Formula & System & Functional & Remark & Result \\
\hline
reaction Al(CH₃)₃* + NiCl₂* → Al(CH₃)₃Cl* + NiCl* on the Al-terminated NiAl(100) surface & - & harmonic transition-state theory on RPBE//rev-vdW-DF2 & a bond is so stretched that an adsorbate may be little more than its pieces; only an estimate, as no saddle converged; further bonds break past the saddle & log10 of the reverse rate constant in s⁻¹ at 300 °C, per site at unit coverages 11.8 \\
surface step N₂H₄* + F* → NH₂NH* + HF* on the (100) face of iridium & - & harmonic transition-state theory on RPBE//rev-vdW-DF2 & - & log10 of the reverse rate constant in s⁻¹ at 300 °C, per site at unit coverages 9.0 \\
reaction Mo(C6H6)(CO)3* + O* → Mo(cyclo[CCHCHCHCHCH])(CO)3* + OH* on Mo(110) & - & harmonic transition-state theory on rev-vdW-DF2 & this method missed its lab check on barriers; an adsorbate's ring lies on the surface, and has nearly left its metal & log10 of the reverse rate constant in s⁻¹ at 300 °C, per site at unit coverages 0.5 \\
HCOOH* + O* → HCOO* + OH* on Ru(0001) (9.8 O/nm² precoverage) & surface cell area 1.02 nm² & harmonic transition-state theory on optB88-vdW//rev-vdW-DF2 & the same calculation in rev-vdW-DF2 missed its lab check on clean surfaces' barriers; the saddle is mainly another motion than the bond's breaking; may be too fast, as any rise to the separated fragments isn't counted & log10 of the reverse rate constant in s⁻¹ at 300 °C, per site at unit coverages 5.3 \\
reaction Al(acac)I2* → AlI2* + acac* on Al/Cu-terminated θ-CuAl2(101) & acac: acetylacetonate & harmonic transition-state theory on r2SCAN+rVV10//rev-vdW-DF2 & the same calculation in rev-vdW-DF2 missed its lab check on barriers; the path may rise further; a lower minimum than the products' lies just after the saddle; only an estimate, as no saddle converged & log10 of the reverse rate constant in s⁻¹ at 300 °C, per site at unit coverages 11.4 \\
dissociation of SiH₃Cl* into SiH₃* and Cl* on the Si-terminated TaSi₂(101̄2) surface precovered with 11.8 Si atoms/nm² & surface cell area 1.53 nm² & harmonic transition-state theory on RPBE//rev-vdW-DF2 & - & log10 of the reverse rate constant in s⁻¹ at 300 °C, per site at unit coverages -4.6; log₁₀ of the surface reaction probability per collision from the gas phase at 300 °C -10.9 \\
Al(CH₃)₃Cl* + Rh(PF₃)₂* → Rh(CH₃)(PF₃)₂* + Al(CH₃)₂Cl* on Rh(100) & - & harmonic transition-state theory on r2SCAN+rVV10//rev-vdW-DF2 & the same calculation in rev-vdW-DF2 missed its lab check on barriers; a bond is so stretched that an adsorbate may be little more than its pieces; only an estimate, as no saddle converged & log10 of the reverse rate constant in s⁻¹ at 300 °C, per site at unit coverages -3.1 \\
W(C₆H₆)* + O* → W* + cyclo[CH(O)CHCHCHCHCH]* on W(110) & - & harmonic transition-state theory on RPBE//rev-vdW-DF2 & the barrier may be far too high, as the path may not begin at the reactant's lowest pose; only an estimate, as no saddle converged & log10 of the reverse rate constant in s⁻¹ at 300 °C, per site at unit coverages 6.5 \\
reaction Ni(tmeda)Cl* + Al(CH3)2Cl2* → Ni(tmeda)(CH3)Cl* + Al(CH3)Cl2* on Al-terminated Ni2Al3(10-11) & tmeda: tetramethylethylenediamine & harmonic transition-state theory on optB88-vdW//rev-vdW-DF2 & the same calculation in rev-vdW-DF2 missed its lab check on barriers; a bond is so stretched that an adsorbate may be little more than its pieces; the barrier may be far too high, as the path may not begin at the reactant's lowest pose; further bonds break past the saddle & log10 of the reverse rate constant in s⁻¹ at 300 °C, per site at unit coverages -1.3 \\
Si₃H₈* → SiH₃SiH₂* + SiH₃* on Si-terminated CoSi₂(111) with 3.6 CO nm⁻² preadsorbed & surface cell area 1.12 nm² & harmonic transition-state theory on optB88-vdW//rev-vdW-DF2 & the same calculation in rev-vdW-DF2 missed its lab check on clean surfaces' barriers; an adsorbed state may be short-lived & log10 of the reverse rate constant in s⁻¹ at 300 °C, per site at unit coverages -1.9 \\
reaction Hf(cyclo[CCHCHCHCH])(N(CH3)2)3* → Hf(N(CH3)2)3* + cyclo[CCHCHCHCH]* on Hf/N-terminated HfN(100) & - & harmonic transition-state theory on RPBE//rev-vdW-DF2 & no saddle was found on the path & log10 of the reverse rate constant in s⁻¹ at 300 °C, per site at unit coverages 10.2 \\
elementary step SiH₃Cl* → SiH₂Cl* + H* on NiSi(111) (Ni/Si termination) precovered with 1.9 cyclopentadienyl (Cp) per nm² & surface cell area 1.54 nm² & harmonic transition-state theory on RPBE//rev-vdW-DF2 & the surface itself rearranges & log10 of the reverse rate constant in s⁻¹ at 300 °C, per site at unit coverages -0.8; log10 of the unblocked reaction probability per gas-surface encounter at 300 °C (no blocking by the layer) -6.9 \\
the reaction SiH4* + Br* → SiH3* + HBr* on Si-terminated tetragonal MoSi2(112) precovered with 6.5 Br per nm² & 1.24 nm² cell & harmonic transition-state theory on optB88-vdW//rev-vdW-DF2 & the same calculation in rev-vdW-DF2 missed its lab check on clean surfaces' barriers; the surface itself rearranges; the layer rearranges into a higher form than its reference, and a lower one may exist; the layer has a lower arrangement that the search missed & log10 of the reverse rate constant in s⁻¹ at 300 °C, per site at unit coverages 1.8 \\
bromine loss from adsorbed SiBr₃N(CH₃)₂ (SiBr₃N(CH₃)₂* → SiBr₂N(CH₃)₂* + Br*) on the Si/Ti-terminated C54-TiSi₂(131) slab with bulk axes a < b < c & - & harmonic transition-state theory on optB88-vdW//rev-vdW-DF2 & the same calculation in rev-vdW-DF2 missed its lab check on barriers; a bond is so stretched that an adsorbate may be little more than its pieces; no saddle was found on the path & log10 of the reverse rate constant in s⁻¹ at 300 °C, per site at unit coverages -10.1 \\
elementary step Ti(HI)(NH)I₃* → Ti(NH)I₃* + HI* on TiN(100) with mixed N/Ti termination & - & harmonic transition-state theory on r2SCAN+rVV10//rev-vdW-DF2 & the same calculation in rev-vdW-DF2 missed its lab check on barriers; a lower minimum than the products' lies just after the saddle & log10 of the reverse rate constant in s⁻¹ at 300 °C, per site at unit coverages 11.2 \\
SiH₂I₂* → SiHI₂* + H* on CsCl-type RuSi(110), Ru/Si termination, 6.2 CO per nm² precoverage & surface cell area 0.97 nm² & harmonic transition-state theory on RPBE//rev-vdW-DF2 & - & log10 of the reverse rate constant in s⁻¹ at 300 °C, per site at unit coverages 5.5; log10 of the unblocked reaction probability per gas-surface encounter at 300 °C (no blocking by the layer) -15.7 \\
reaction HfCpCl3* + SiCl3* → HfCpCl2* + SiCl4* on Si-terminated HfSi(210) (axes b < c < a) & - & harmonic transition-state theory on optB88-vdW//rev-vdW-DF2 & the same calculation in rev-vdW-DF2 missed its lab check on barriers; a lower minimum than the products' lies just after the saddle & log10 of the reverse rate constant in s⁻¹ at 300 °C, per site at unit coverages 13.1 \\
SiH₂Cl₂(ad) → SiH₂Cl(ad) + Cl(ad) on Co/Si-terminated CoSi(100) precovered with 13.7 × 10¹⁴ Si atoms/cm² & surface cell area 1.17 nm² & harmonic transition-state theory on RPBE//rev-vdW-DF2 & - & log10 of the reverse rate constant in s⁻¹ at 300 °C, per site at unit coverages -5.4; log₁₀ of the surface reaction probability per collision from the gas phase at 300 °C -12.4 \\
the reaction SiHCl3* → SiHCl2* + Cl* on Ni-terminated δ-Ni2Si(100) (axes b < a < c) precovered with 2.9 PF3 per nm² & 1.05 nm² cell & harmonic transition-state theory on r2SCAN+rVV10//rev-vdW-DF2 & the same calculation in rev-vdW-DF2 missed its lab check on clean surfaces' barriers; the layer rearranges into a higher form than its reference, and a lower one may exist & log10 of the reverse rate constant in s⁻¹ at 300 °C, per site at unit coverages 0.7; log10 of the unblocked reaction probability per gas-surface encounter at 300 °C (no blocking by the layer) 0.0 \\
*Si₃H₈ + *F → *SiH₃SiH₂SiH₂ + *HF on the mixed Si/Ti-terminated Ti₅Si₃(0001) surface & - & harmonic transition-state theory on optB88-vdW//rev-vdW-DF2 & the same calculation in rev-vdW-DF2 missed its lab check on barriers; the program warned about an electronic state; an adsorbate has partly split; a much lower path may exist; only an estimate, as no saddle converged & log10 of the reverse rate constant in s⁻¹ at 300 °C, per site at unit coverages 7.7 \\
cyclo[C(CH₂CH₃)CH₂CH₂CH₂CH₂]* → cyclo[C(CH₂CH₃)CH₂CH₂CH₂CH]* + H* on Al/Ru-terminated RuAl(110) & - & harmonic transition-state theory on r2SCAN+rVV10//rev-vdW-DF2 & the same calculation in rev-vdW-DF2 missed its lab check on barriers; the slab's lower magnetic state isn't used & log10 of the reverse rate constant in s⁻¹ at 300 °C, per site at unit coverages 5.6 \\